Relaxed structures from a DFT study of these cases:
- an O vacancy with added F near the interface of Si4O5N2 on Si(001)
- an O vacancy near the interface of Si4O5N2 on Si(001)

They can include metastable forms and reference structures, such as a clean host or a free molecule. Learned potentials proposed many of the starting structures, and made any amorphous part.

A periodic cell (FH6N22O53Si154, charge +1), relaxed in r2SCAN:
236
Lattice="11.5491 0 0 0 11.5491 0 -0.5436 -0.5228 28.8671" pbc="T T T"
O 11.165 7.326 0.229
O 3.21 11.42 0.248
O 0.33 11.392 0.267
Si 5.022 7.216 0.512
Si 10.244 11.461 0.5
Si 2.223 3.546 0.615
Si 9.349 3.821 0.572
Si 4.85 11.353 0.576
Si 5.254 3.481 0.808
Si 1.308 7.558 0.944
Si 9.547 7.468 1.07
Si 1.776 11.39 1.083
O 4.361 8.16 1.657
Si 9.527 1.794 1.842
Si 1.746 5.505 1.991
Si 5.623 5.478 1.989
Si 9.442 9.614 1.956
Si 5.44 1.586 2.08
Si 1.803 1.846 2.224
Si 9.421 5.499 2.234
Si 5.114 9.593 2.163
Si 1.586 9.448 2.339
Si 7.524 1.695 3.246
Si 7.34 9.491 3.217
Si 11.322 1.882 3.422
Si 3.675 5.653 3.396
Si 11.409 5.544 3.479
Si 7.449 5.587 3.466
Si 3.662 1.758 3.609
Si 11.18 9.531 3.565
Si 3.455 9.57 3.767
Si 7.471 3.608 4.74
Si 7.445 7.591 4.718
Si 7.439 11.37 4.695
Si 11.27 -0.051 4.824
Si 3.663 3.753 4.837
Si 11.3 7.526 4.814
Si 11.339 3.697 4.899
Si 3.62 7.522 4.872
Si 3.53 -0.067 5.035
Si 9.358 7.537 6.145
Si 9.335 11.417 6.143
Si 1.733 3.709 6.223
Si 5.587 3.687 6.183
Si 9.367 3.687 6.182
Si 1.673 7.538 6.199
Si 5.572 7.552 6.177
Si 5.569 11.401 6.177
Si 1.586 -0.084 6.274
Si 5.565 1.761 7.548
Si 5.595 5.624 7.547
Si 9.365 5.627 7.544
Si 1.667 9.489 7.537
Si 5.566 9.479 7.542
Si 9.394 9.484 7.508
Si 1.681 1.81 7.617
Si 9.367 1.763 7.555
Si 1.693 5.634 7.587
Si 3.641 1.753 8.915
Si 7.463 1.762 8.933
Si 11.301 1.776 8.938
Si 3.652 5.635 8.919
Si 7.481 5.633 8.95
Si 11.303 5.629 8.931
Si 3.608 9.498 8.873
Si 7.488 9.492 8.905
Si 11.313 9.492 8.901
Si 3.63 -0.165 10.285
Si 7.48 -0.156 10.316
Si 11.343 -0.155 10.309
Si 3.65 3.676 10.261
Si 7.473 3.682 10.275
Si 11.32 3.688 10.29
Si 3.626 7.598 10.258
Si 7.492 7.587 10.28
Si 11.337 7.59 10.271
Si 9.392 3.645 11.622
Si 1.73 3.652 11.63
Si 5.56 3.689 11.638
Si 9.428 7.609 11.629
Si 5.55 7.664 11.616
Si 1.734 -0.168 11.687
Si 5.533 -0.158 11.671
Si 9.421 -0.149 11.677
Si 1.714 7.561 11.656
Si 9.452 5.617 12.847
Si 5.512 5.7 12.857
Si 5.54 1.761 13.027
Si 1.729 5.585 12.961
Si 1.724 1.755 13.065
Si 9.418 1.761 13.062
Si 1.782 9.464 13.083
Si 5.592 9.525 13.12
Si 9.424 9.499 13.075
Si 7.492 5.78 14.055
Si -0.236 5.44 14.253
Si 3.67 5.674 14.316
Si -0.202 1.707 14.448
Si 7.462 1.725 14.393
Si 3.654 1.812 14.449
Si -0.173 9.422 14.401
Si 3.694 9.46 14.537
Si 7.538 9.625 14.523
Si 7.32 3.861 15.299
Si -0.134 7.367 15.533
Si 7.52 7.552 15.609
Si -0.187 -0.24 15.821
Si 3.731 -0.101 15.833
Si -0.27 3.615 15.841
Si 3.604 3.811 15.758
Si 3.725 7.473 15.885
Si 7.621 -0.017 16.068
Si 9.067 3.86 16.756
Si 5.62 4.444 16.819
Si 9.485 7.089 16.791
Si 1.676 6.889 16.942
Si 1.746 0.161 17.047
Si 5.776 6.799 16.972
H 1.719 1.66 17.066
Si 1.698 4.375 17.077
Si 5.588 -0.045 17.324
N 9.29 5.43 17.422
Si 9.688 -0.052 17.497
O 8.316 2.755 17.79
O 1.372 7.863 18.242
O 5.382 10.107 18.227
N 5.667 1.337 18.447
O 6.049 3.948 18.362
N 9.788 7.629 18.434
O 6.289 6.972 18.531
O 9.482 10.226 18.488
O 10.26 1.093 18.561
Si 6.915 2.595 18.621
O 1.987 3.706 18.559
Si 9.718 5.999 18.955
Si 1.866 -0.065 19.386
Si 9.409 8.928 19.449
O 11.152 5.434 19.464
N 3.582 -0.111 19.639
O 3.438 8.66 19.572
Si 4.451 9.932 19.571
Si 1.829 8.373 19.701
Si 4.561 1.314 19.81
Si 7.153 7.05 19.904
N 1.072 1.478 19.968
Si 1.943 3.032 20.038
N 7.822 8.65 20.044
Si 10.897 1.306 20.056
O 7.421 2.316 20.126
N 8.504 5.908 20.137
N 1.215 9.984 20.104
N 3.508 2.527 20.582
O 1.39 7.091 20.684
O 7.582 -0.309 20.836
Si 0.476 5.697 20.814
O 10.392 9.027 20.796
O 5.434 9.694 20.836
O 10.166 2.501 20.881
O 10.658 -0.001 20.978
O 1.342 4.285 20.985
H 6.171 6.818 20.965
Si 7.039 9.736 21.092
Si -0.07 10.181 21.234
Si 7.072 1.182 21.254
N 5.389 1.155 21.367
Si 9.053 5.637 21.733
N 10.782 5.895 22.027
H 2.906 0.552 22.115
Si 3.904 1.625 22.088
Si 9.295 2.66 22.259
O 8.685 4.153 22.259
O 8.031 1.654 22.471
O 8.15 6.677 22.586
O 7.351 9.263 22.631
O 0.562 10.314 22.75
Si 7.297 7.808 23.337
O 5.715 7.407 23.433
O 10.262 2.411 23.527
O 3.992 2.054 23.667
H 1.177 4.58 23.706
Si 11.034 6.171 23.705
O 10.945 7.746 24.143
N 0.909 5.391 24.25
Si 1.095 10.867 24.211
O 2.605 -0.097 24.386
H 7.156 4.412 24.376
O 3.336 8.132 24.44
O 9.737 5.547 24.48
O 0.15 0.548 24.676
Si 4.806 7.521 24.76
Si 3.668 1.018 24.916
Si 10.547 1.648 24.914
N 7.944 7.746 24.934
N 7.207 4.965 25.222
Si 8.487 6.094 25.338
N 1.021 9.501 25.259
O 5.005 0.233 25.381
Si 11.034 8.766 25.408
O 9.251 0.905 25.538
O 4.697 6.054 25.486
O 9.894 9.908 25.503
Si 2.302 8.446 25.664
Si 1.409 5.463 25.89
N 5.502 8.604 25.891
O 10.982 2.786 25.971
Si 7.183 8.831 26.042
N 7.337 10.545 26.025
O 1.796 6.995 26.148
O 3.151 1.876 26.19
Si 5.834 5.136 26.219
Si 8.955 11.03 26.235
O 2.531 4.369 26.253
Si 5.972 -0.107 26.648
N 5.166 3.67 26.794
O 10.976 7.929 26.797
Si 3.466 3.271 26.987
N 0.099 5.207 27.008
N 8.998 6.136 26.985
O 3.096 8.994 26.965
O 6.499 1.275 27.315
Si -0.341 3.571 27.348
Si 4.668 8.99 27.322
Si 10.596 6.483 27.395
O 6.432 5.941 27.543
O 7.627 8.368 27.545
O 9.191 -0.445 27.838
Si 6.144 2.742 27.924
N 5.119 10.554 27.898
Si 7.764 6.796 27.974
O 0.805 2.757 28.13
O 7.544 3.399 28.403
O 10.018 3.616 28.417
F 3.379 5.979 28.468
H 1.418 7.304 28.522
O 5.065 7.892 28.454
N 3.237 3.08 28.72

A periodic cell (FH6N22O53Si154, charge +1), relaxed in HSE06:
236
Lattice="11.5491 0 0 0 11.5491 0 -0.5436 -0.5228 28.8671" pbc="T T T"
F 4.727 6.085 0.118
O 10.899 7.274 0.156
O 0.4 11.336 0.329
O 3.32 11.284 0.37
Si 4.389 7.591 0.53
Si 10.307 11.409 0.516
Si 9.322 3.822 0.568
Si 4.965 11.239 0.624
Si 2.207 3.564 0.65
Si 5.212 3.396 0.812
Si 9.464 7.448 0.996
Si 2.144 7.621 1.027
Si 1.851 11.346 1.14
O 5.495 7.892 1.693
Si 9.58 1.778 1.824
Si 1.782 5.524 2.02
Si 9.566 9.562 1.974
Si 5.506 1.51 2.114
Si 1.851 1.832 2.229
Si 9.404 5.505 2.218
Si 5.547 9.499 2.227
Si 5.545 5.108 2.406
Si 1.797 9.434 2.421
Si 7.602 1.686 3.266
Si 11.369 1.849 3.42
Si 7.61 9.567 3.372
Si 11.41 5.55 3.451
Si 11.325 9.449 3.55
Si 3.717 1.707 3.618
Si 3.594 5.585 3.558
Si 7.517 5.571 3.56
Si 3.719 9.503 3.711
Si 7.532 3.562 4.798
Si 11.363 7.488 4.835
Si 7.526 7.6 4.78
Si 7.569 11.424 4.796
Si 11.367 11.443 4.798
Si 3.722 3.649 4.927
Si 11.393 3.686 4.871
Si 3.702 7.512 4.932
Si 3.672 11.406 5.016
Si 1.757 3.672 6.249
Si 5.657 3.652 6.243
Si 9.453 3.67 6.206
Si 1.732 7.521 6.221
Si 5.651 7.535 6.227
Si 9.437 7.516 6.186
Si 1.694 11.41 6.234
Si 5.664 11.402 6.221
Si 9.469 11.415 6.185
Si 1.72 9.471 7.548
Si 9.458 9.472 7.532
Si 5.633 1.737 7.604
Si 1.748 1.753 7.604
Si 9.46 1.752 7.585
Si 1.756 5.611 7.598
Si 5.66 5.604 7.581
Si 9.433 5.606 7.571
Si 5.626 9.473 7.572
Si 3.689 1.734 8.931
Si 3.707 5.617 8.935
Si 11.368 5.612 8.947
Si 3.656 9.485 8.885
Si 7.549 9.479 8.925
Si 11.372 9.48 8.918
Si 7.543 1.741 8.955
Si -0.166 1.752 8.956
Si 7.545 5.614 8.972
Si -0.159 -0.173 10.327
Si 3.667 -0.181 10.298
Si 7.533 -0.172 10.335
Si -0.163 3.67 10.297
Si 3.693 3.659 10.27
Si 7.53 3.663 10.288
Si -0.162 7.577 10.28
Si 3.668 7.586 10.265
Si 7.541 7.573 10.293
Si 1.779 3.644 11.642
Si 9.448 3.629 11.621
Si 5.605 3.671 11.636
Si 9.474 7.601 11.635
Si 5.59 7.654 11.617
Si 1.774 -0.18 11.702
Si 5.573 -0.17 11.673
Si 9.467 -0.161 11.692
Si 1.756 7.552 11.663
Si 9.492 5.604 12.838
Si 5.542 5.685 12.845
Si 5.57 1.75 13.025
Si 1.762 5.578 12.964
Si 1.754 1.749 13.069
Si 9.451 1.753 13.063
Si 1.811 9.453 13.089
Si 5.622 9.515 13.12
Si 9.456 9.488 13.082
Si 7.523 5.769 14.032
Si -0.207 5.434 14.25
Si 3.701 5.665 14.306
Si -0.177 1.708 14.446
Si 7.487 1.719 14.386
Si 3.681 1.808 14.442
Si -0.146 9.416 14.406
Si 3.719 9.453 14.534
Si 7.562 9.623 14.52
Si 7.334 3.858 15.281
Si -0.121 7.357 15.531
Si 7.535 7.537 15.579
Si 3.615 3.805 15.745
Si -0.18 -0.236 15.81
Si 3.736 -0.104 15.82
Si -0.262 3.615 15.836
Si 3.743 7.462 15.867
Si 7.621 -0.014 16.062
Si 9.066 3.86 16.751
Si 5.627 4.444 16.79
Si 9.485 7.074 16.772
Si 5.788 6.794 16.943
Si 1.694 6.872 16.924
Si 1.749 0.192 17.021
H 1.732 1.692 17.004
Si 1.706 4.371 17.06
Si 5.574 -0.036 17.32
N 9.288 5.426 17.418
Si 9.682 -0.034 17.475
O 8.293 2.755 17.766
O 1.394 7.834 18.226
O 5.353 10.121 18.216
O 6.037 3.95 18.334
N 5.643 1.349 18.431
N 9.755 7.638 18.405
O 9.47 10.236 18.448
O 10.241 1.121 18.529
O 1.975 3.716 18.546
O 6.292 6.98 18.497
Si 6.896 2.599 18.601
Si 9.691 6.017 18.951
Si 1.842 -0.042 19.357
Si 9.382 8.944 19.413
O 11.12 5.458 19.467
N 3.555 -0.093 19.617
O 3.415 8.677 19.574
Si 4.422 9.951 19.56
Si 1.81 8.378 19.683
Si 4.534 1.33 19.793
N 1.04 1.496 19.945
Si 7.135 7.078 19.881
Si 10.865 1.325 20.032
Si 1.915 3.049 20.026
N 7.796 8.68 20.013
N 1.186 9.996 20.038
O 7.4 2.32 20.103
N 8.479 5.943 20.131
N 3.474 2.532 20.569
O 1.35 7.112 20.678
O 10.375 9.032 20.745
O 7.549 -0.292 20.825
Si 0.439 5.715 20.816
O 5.408 9.718 20.817
O 10.605 -0.006 20.896
O 10.143 2.492 20.904
H 6.138 6.856 20.93
O 1.319 4.309 20.966
Si 7.01 9.754 21.07
Si 7.038 1.196 21.234
Si -0.101 10.199 21.163
N 5.359 1.177 21.343
Si 9.009 5.657 21.732
N 10.745 5.888 22.033
H 2.9 0.53 22.092
Si 3.871 1.626 22.069
O 8.633 4.166 22.221
Si 9.245 2.677 22.262
O 7.98 1.672 22.457
O 8.087 6.69 22.579
O 7.307 9.271 22.602
O 0.544 10.391 22.652
Si 7.215 7.823 23.314
O 5.628 7.434 23.366
O 3.937 2.069 23.642
O 10.149 2.452 23.575
H 1.332 4.865 23.704
Si 10.945 6.185 23.718
O 10.756 7.767 24.069
Si 0.994 10.908 24.143
N 0.851 5.505 24.32
O 3.211 8.089 24.327
O 2.493 -0.031 24.372
H 7.051 4.411 24.354
O 9.643 5.554 24.473
O 0.029 0.556 24.62
Si 4.697 7.536 24.68
Si 3.569 1.068 24.906
Si 10.475 1.677 24.944
N 7.808 7.77 24.926
N 0.854 9.492 25.096
N 7.103 4.981 25.186
Si 8.376 6.117 25.311
Si 10.886 8.768 25.338
O 4.904 0.302 25.42
O 4.605 6.067 25.397
Si 2.176 8.523 25.517
O 9.768 9.922 25.462
O 9.209 0.937 25.635
N 5.358 8.664 25.805
O 11.004 2.787 25.985
Si 1.347 5.584 25.967
Si 7.039 8.86 26.035
N 7.263 10.583 26.046
O 3.039 1.984 26.136
Si 5.733 5.184 26.18
O 1.82 7.11 26.241
Si 8.895 11.032 26.265
O 2.478 4.504 26.396
Si 5.921 -0.043 26.648
O 2.93 9.469 26.579
O 10.881 7.919 26.713
N 5.1 3.704 26.794
N 8.855 6.183 26.941
Si 3.404 3.321 27.003
N 0 5.27 27.003
Si 4.41 9.188 27.116
O 6.458 1.329 27.325
Si -0.384 3.626 27.341
Si 10.448 6.52 27.413
O 6.278 6.038 27.47
O 7.42 8.398 27.554
Si 6.095 2.8 27.913
Si 7.62 6.821 27.944
N 5.076 10.583 27.869
O 9.223 11.014 27.861
O 0.748 2.858 28.193
O 4.264 8.008 28.19
O 9.92 3.595 28.342
O 7.458 3.443 28.483
H 1.095 7.339 28.537
N 3.207 3.029 28.738

A periodic cell (FH6N22O53Si154, charge +1), relaxed in HSE06:
236
Lattice="11.5491 0 0 0 11.5491 0 -0.5436 -0.5228 28.8671" pbc="T T T"
O 11.162 7.323 0.236
O 0.327 11.39 0.294
O 3.21 11.406 0.273
Si 5.021 7.215 0.536
Si 10.244 11.457 0.523
Si 2.219 3.548 0.625
Si 9.348 3.811 0.577
Si 4.85 11.345 0.587
Si 5.236 3.473 0.813
Si 1.299 7.549 0.953
Si 9.55 7.466 1.071
Si 1.776 11.386 1.101
O 4.412 8.155 1.706
Si 9.532 1.792 1.859
Si 1.745 5.5 2.008
Si 5.618 5.465 1.997
Si 9.451 9.61 1.975
Si 5.434 1.581 2.089
Si 1.809 1.846 2.234
Si 9.424 5.494 2.236
Si 5.138 9.602 2.186
Si 1.591 9.442 2.351
Si 7.356 9.5 3.237
Si 7.523 1.697 3.253
Si 11.326 1.882 3.433
Si 3.677 5.653 3.406
Si 11.407 5.539 3.488
Si 7.45 5.584 3.468
Si 3.664 1.757 3.621
Si 11.188 9.525 3.579
Si 3.463 9.57 3.772
Si 7.471 3.608 4.746
Si 7.449 7.59 4.722
Si 7.445 11.377 4.707
Si 11.274 -0.052 4.831
Si 3.664 3.754 4.845
Si 11.304 7.521 4.822
Si 11.339 3.695 4.91
Si 3.625 7.522 4.878
Si 3.53 -0.069 5.044
Si 9.36 7.535 6.15
Si 9.34 11.42 6.15
Si 1.735 3.709 6.229
Si 5.588 3.688 6.188
Si 9.366 3.686 6.188
Si 1.677 7.537 6.204
Si 5.576 7.552 6.182
Si 5.571 11.402 6.182
Si 1.587 -0.084 6.282
Si 9.367 5.626 7.548
Si 1.67 9.489 7.539
Si 5.569 9.48 7.545
Si 9.396 9.484 7.509
Si 1.683 1.811 7.622
Si 5.567 1.762 7.552
Si 9.37 1.763 7.56
Si 1.695 5.634 7.592
Si 5.598 5.625 7.55
Si 3.643 1.754 8.917
Si 7.465 1.761 8.935
Si 11.303 1.778 8.941
Si 3.655 5.636 8.921
Si 11.304 5.631 8.932
Si 3.61 9.499 8.874
Si 7.492 9.493 8.906
Si 11.315 9.493 8.901
Si 7.483 5.635 8.951
Si 3.632 -0.164 10.285
Si 7.483 -0.156 10.317
Si 11.345 -0.155 10.309
Si 3.652 3.677 10.259
Si 7.476 3.682 10.273
Si 11.323 3.69 10.29
Si 3.628 7.6 10.256
Si 7.494 7.588 10.28
Si 11.339 7.592 10.27
Si 9.395 3.646 11.618
Si 1.733 3.655 11.626
Si 5.563 3.688 11.633
Si 9.43 7.612 11.627
Si 5.551 7.666 11.612
Si 1.736 -0.167 11.686
Si 5.536 -0.159 11.669
Si 9.424 -0.148 11.676
Si 1.715 7.564 11.653
Si 9.456 5.619 12.839
Si 5.514 5.699 12.846
Si 5.544 1.762 13.022
Si 1.732 5.588 12.955
Si 1.727 1.758 13.06
Si 9.421 1.763 13.057
Si 1.784 9.465 13.08
Si 5.596 9.525 13.117
Si 9.426 9.5 13.073
Si 7.493 5.781 14.04
Si -0.233 5.444 14.246
Si 3.675 5.673 14.304
Si -0.2 1.713 14.441
Si 7.465 1.726 14.386
Si 3.657 1.813 14.441
Si -0.171 9.424 14.398
Si 3.696 9.458 14.531
Si 7.54 9.627 14.519
Si 7.325 3.865 15.286
Si -0.13 7.367 15.53
Si 7.525 7.546 15.594
Si 3.608 3.813 15.745
Si -0.186 -0.233 15.812
Si 3.73 -0.101 15.822
Si -0.268 3.622 15.83
Si 3.735 7.466 15.871
Si 7.62 -0.013 16.061
Si 9.068 3.864 16.748
Si 5.624 4.445 16.801
Si 9.485 7.081 16.781
Si 1.688 6.883 16.927
Si 1.746 0.179 17.031
H 1.722 1.679 17.032
Si 5.786 6.796 16.963
Si 1.702 4.375 17.062
Si 5.581 -0.039 17.317
N 9.296 5.428 17.422
Si 9.687 -0.047 17.487
O 8.308 2.752 17.766
O 1.4 7.849 18.233
O 5.376 10.118 18.22
O 6.047 3.942 18.341
N 5.659 1.343 18.432
N 9.774 7.633 18.419
O 1.984 3.711 18.546
O 6.305 6.974 18.518
O 9.478 10.226 18.466
O 10.257 1.089 18.558
Si 6.911 2.593 18.602
Si 9.716 6.008 18.953
Si 1.867 -0.056 19.371
Si 9.408 8.936 19.434
O 11.148 5.454 19.469
N 3.58 -0.101 19.626
O 3.445 8.67 19.572
Si 4.451 9.945 19.565
Si 1.84 8.374 19.69
Si 4.557 1.323 19.796
Si 7.16 7.063 19.895
Si 10.9 1.302 20.049
N 1.072 1.485 19.951
Si 1.94 3.04 20.024
N 7.825 8.663 20.039
O 7.422 2.307 20.102
N 8.508 5.925 20.139
N 1.223 9.987 20.082
N 3.502 2.53 20.572
O 1.394 7.1 20.678
Si 0.478 5.71 20.811
O 10.403 9.033 20.769
O 5.436 9.707 20.826
O 7.579 -0.305 20.854
O 10.169 2.483 20.89
O 10.674 -0.006 20.966
O 1.341 4.296 20.969
H 6.172 6.834 20.954
Si 7.036 9.739 21.091
Si 7.066 1.19 21.241
Si -0.057 10.178 21.216
N 5.386 1.168 21.346
Si 9.059 5.647 21.733
N 10.787 5.91 22.03
H 2.91 0.548 22.102
Si 3.902 1.626 22.073
O 8.704 4.158 22.246
Si 9.291 2.659 22.259
O 8.011 1.675 22.459
O 8.143 6.674 22.588
O 7.338 9.252 22.625
O 0.574 10.306 22.732
Si 7.287 7.803 23.336
O 5.707 7.401 23.436
O 10.233 2.397 23.541
O 3.999 2.045 23.654
H 1.182 4.594 23.703
Si 11.029 6.176 23.711
O 10.937 7.744 24.162
Si 1.091 10.862 24.196
N 0.899 5.39 24.257
O 2.591 -0.082 24.375
H 7.162 4.402 24.396
O 3.335 8.117 24.443
O 9.727 5.553 24.475
O 0.131 0.529 24.656
Si 4.806 7.515 24.766
Si 3.665 1.02 24.907
Si 10.541 1.634 24.921
N 7.929 7.746 24.935
N 7.211 4.965 25.235
N 1.021 9.497 25.248
Si 8.483 6.102 25.338
O 4.988 0.223 25.388
Si 11.035 8.765 25.422
O 4.71 6.053 25.495
O 9.887 9.895 25.535
O 9.259 0.893 25.57
Si 2.299 8.439 25.66
Si 1.401 5.461 25.894
N 5.493 8.604 25.895
O 10.998 2.767 25.973
Si 7.172 8.829 26.048
N 7.33 10.543 26.041
O 1.791 6.992 26.149
O 3.157 1.892 26.174
Si 5.841 5.136 26.232
O 2.528 4.376 26.263
Si 8.951 11.02 26.263
Si 5.957 -0.114 26.654
N 5.164 3.676 26.808
O 10.993 7.927 26.809
Si 3.465 3.275 26.989
N 0.09 5.201 27.009
N 9.002 6.152 26.981
O 3.087 8.995 26.957
O 6.474 1.27 27.319
Si -0.35 3.564 27.348
Si 4.655 8.986 27.324
Si 10.599 6.485 27.4
O 7.613 8.364 27.549
O 6.44 5.937 27.556
O 9.183 -0.463 27.865
Si 6.129 2.733 27.935
N 5.107 10.545 27.905
Si 7.769 6.797 27.973
O 0.785 2.765 28.155
O 7.522 3.375 28.44
O 9.988 3.602 28.391
F 3.348 5.985 28.531
H 1.404 7.288 28.529
O 5.034 7.883 28.455
N 3.226 3.077 28.719

A periodic cell (FH6N22O53Si154, net moment 1 μB), relaxed in HSE06:
236
Lattice="11.5491 0 0 0 11.5491 0 -0.5436 -0.5228 28.8671" pbc="T T T"
O 10.894 7.295 0.157
O 0.396 11.341 0.331
O 3.311 11.29 0.362
Si 4.371 7.592 0.472
Si 10.303 11.419 0.526
Si 9.319 3.845 0.573
Si 4.961 11.26 0.624
Si 2.217 3.579 0.654
Si 5.224 3.435 0.825
Si 9.462 7.453 1.008
Si 2.153 7.61 1.06
Si 1.849 11.351 1.143
O 5.536 7.922 1.568
Si 9.571 1.79 1.828
Si 9.561 9.567 1.983
Si 5.495 1.533 2.088
Si 1.805 5.518 2.051
Si 1.854 1.838 2.228
Si 9.396 5.513 2.238
Si 5.553 9.495 2.17
Si 5.574 5.174 2.341
Si 1.795 9.438 2.425
Si 7.586 1.696 3.265
Si 11.369 1.85 3.418
Si 7.594 9.553 3.365
Si 11.415 5.536 3.452
Si 3.722 1.719 3.615
Si 3.642 5.539 3.554
Si 7.5 5.526 3.568
Si 11.325 9.446 3.554
Si 3.738 9.484 3.687
Si 7.553 3.563 4.816
Si 11.365 7.476 4.834
Si 7.529 7.57 4.762
Si 7.564 11.419 4.781
Si 11.366 11.441 4.797
Si 3.701 3.654 4.939
Si 11.393 3.677 4.884
Si 3.705 7.486 4.903
Si 3.681 11.396 4.99
Si 5.655 3.645 6.231
Si 9.456 3.637 6.223
Si 1.742 7.508 6.208
Si 5.65 7.527 6.21
Si 9.433 7.502 6.178
Si 1.705 11.398 6.221
Si 5.664 11.397 6.212
Si 9.463 11.406 6.179
Si 1.756 3.645 6.263
Si 1.723 9.458 7.536
Si 9.458 9.459 7.523
Si 1.74 1.73 7.612
Si 5.632 1.734 7.596
Si 9.47 1.729 7.6
Si 1.754 5.598 7.592
Si 5.658 5.597 7.571
Si 9.435 5.59 7.566
Si 5.626 9.462 7.559
Si 3.689 1.724 8.926
Si 3.706 5.611 8.928
Si 11.368 5.605 8.943
Si 3.658 9.477 8.876
Si 7.547 9.472 8.917
Si 11.373 9.47 8.91
Si -0.163 1.723 8.97
Si 7.541 1.73 8.952
Si 7.543 5.607 8.964
Si 7.53 -0.182 10.331
Si -0.162 3.658 10.291
Si 3.692 3.652 10.263
Si 7.528 3.656 10.28
Si -0.163 7.569 10.276
Si 3.667 7.579 10.258
Si 7.539 7.565 10.286
Si -0.16 11.355 10.336
Si 3.667 11.359 10.294
Si 1.778 3.638 11.637
Si 9.447 3.623 11.614
Si 5.604 3.665 11.63
Si 5.589 7.648 11.612
Si 9.472 7.596 11.63
Si 1.776 -0.191 11.703
Si 5.572 -0.178 11.671
Si 9.462 -0.173 11.691
Si 1.755 7.547 11.659
Si 9.49 5.598 12.833
Si 5.54 5.679 12.84
Si 5.568 1.744 13.02
Si 1.761 5.572 12.959
Si 1.752 1.743 13.065
Si 9.448 1.747 13.058
Si 1.81 9.445 13.09
Si 5.62 9.508 13.118
Si 9.452 9.48 13.083
Si 7.521 5.764 14.027
Si -0.209 5.432 14.245
Si 3.7 5.661 14.302
Si -0.181 1.706 14.441
Si 7.484 1.717 14.382
Si 3.679 1.804 14.438
Si -0.149 9.412 14.405
Si 3.718 9.447 14.533
Si 7.558 9.617 14.52
Si 7.332 3.856 15.278
Si -0.125 7.354 15.529
Si 7.531 7.532 15.577
Si 3.612 3.802 15.741
Si -0.185 -0.236 15.807
Si 3.733 -0.107 15.817
Si -0.267 3.614 15.831
Si 3.74 7.458 15.866
Si 7.616 -0.016 16.059
Si 9.062 3.861 16.748
Si 5.623 4.443 16.786
Si 9.482 7.072 16.771
Si 5.786 6.791 16.942
Si 1.691 6.871 16.921
Si 1.745 0.193 17.018
H 1.73 1.692 17.002
Si 1.701 4.37 17.055
Si 5.57 -0.036 17.318
N 9.283 5.425 17.421
Si 9.677 -0.032 17.471
O 8.288 2.756 17.765
O 1.392 7.834 18.224
O 5.348 10.123 18.218
O 6.032 3.95 18.332
N 5.638 1.35 18.428
N 9.749 7.639 18.404
O 9.468 10.239 18.447
O 10.234 1.127 18.525
O 1.968 3.718 18.544
O 6.288 6.98 18.497
Si 6.891 2.6 18.598
Si 9.684 6.019 18.953
Si 1.836 -0.038 19.353
Si 9.377 8.947 19.412
O 11.112 5.461 19.47
N 3.549 -0.089 19.616
O 3.409 8.682 19.576
Si 4.416 9.956 19.56
Si 1.803 8.381 19.681
Si 4.528 1.334 19.791
N 1.033 1.5 19.944
Si 7.13 7.083 19.881
Si 10.857 1.331 20.029
Si 1.909 3.052 20.024
N 7.79 8.686 20.01
N 1.178 9.999 20.033
O 7.396 2.325 20.099
N 8.473 5.949 20.134
N 3.469 2.537 20.563
O 1.343 7.116 20.677
O 10.37 9.036 20.743
O 7.543 -0.286 20.82
Si 0.43 5.72 20.82
O 5.403 9.723 20.816
O 10.591 -0.004 20.884
O 10.139 2.496 20.907
H 6.13 6.863 20.929
O 1.312 4.312 20.965
Si 7.006 9.759 21.071
Si 7.033 1.203 21.232
Si -0.107 10.207 21.16
N 5.354 1.185 21.339
Si 9.002 5.668 21.739
N 10.737 5.896 22.036
H 2.899 0.536 22.084
Si 3.866 1.635 22.067
O 8.626 4.173 22.217
Si 9.239 2.686 22.267
O 7.975 1.678 22.453
O 8.078 6.706 22.574
O 7.307 9.283 22.6
O 0.541 10.419 22.641
Si 7.209 7.837 23.322
O 5.623 7.454 23.365
O 3.928 2.088 23.632
O 10.138 2.468 23.581
H 1.315 4.878 23.717
Si 10.935 6.203 23.724
O 10.736 7.785 24.06
Si 0.986 10.931 24.14
N 0.846 5.536 24.322
O 3.206 8.098 24.309
O 2.482 -0.002 24.359
H 7.054 4.414 24.372
O 9.629 5.57 24.469
O 0.02 0.577 24.616
Si 4.691 7.554 24.683
Si 3.564 1.09 24.906
N 7.8 7.788 24.931
Si 10.469 1.697 24.956
N 0.839 9.505 25.072
N 7.095 5.003 25.19
Si 8.368 6.134 25.321
Si 10.873 8.785 25.332
O 4.906 0.325 25.401
O 4.601 6.084 25.393
Si 2.171 8.549 25.497
O 9.761 9.941 25.459
O 9.206 0.952 25.643
N 5.346 8.685 25.805
O 10.998 2.809 25.99
Si 1.35 5.61 25.973
Si 7.026 8.878 26.044
N 7.256 10.6 26.043
O 3.037 2.005 26.131
Si 5.724 5.202 26.188
O 1.823 7.141 26.235
Si 8.888 11.046 26.274
O 2.47 4.512 26.373
O 2.923 9.549 26.505
Si 5.919 -0.011 26.642
O 10.879 7.934 26.704
N 5.1 3.718 26.783
N 8.853 6.205 26.945
Si 3.403 3.342 27.009
N 0 5.292 27.004
Si 4.38 9.247 27.095
O 6.47 1.359 27.299
Si -0.379 3.647 27.352
Si 10.446 6.54 27.419
O 6.275 6.069 27.465
O 7.415 8.417 27.559
Si 6.091 2.819 27.92
N 5.062 10.627 27.854
O 9.22 11.019 27.865
Si 7.617 6.84 27.957
O 0.758 2.877 28.19
O 4.153 8.102 28.173
O 9.928 3.617 28.353
O 7.47 3.46 28.463
H 1.095 7.308 28.568
N 3.211 3.04 28.734
F 4.016 5.639 28.676
